Computed values

1. rock salt magnesium sulfide (No. 225): PBEsol compression modulus 78 GPa; vs experimental value: bulk modulus = 78.9 GPa
2. trigonal CaCu2S2 (calcium copper sulfide) (No. 164): r2SCAN compression modulus 83 GPa
3. Na6Si2Se7 (C2/c): r²SCAN+rVV10 compression modulus 25 GPa
4. ScPd2Ga (Fm-3m): r2SCAN compression modulus 142 GPa
5. trigonal intermetallic YTh2 (No. 164): r²SCAN+D4 compression modulus 51 GPa
6. L12 In3Sc: LDA compression modulus 73 GPa
7. orthorhombic intermetallic Fe3Co5 (No. 65): r2SCAN compression modulus 200 GPa
8. trigonal HfTa3C2 (hafnium tantalum carbide) (No. 164): r2SCAN compression modulus 242 GPa